Computed values

1. Tl2HfI6 (Fm-3m): HSEsol formation energy -0.86 eV/atom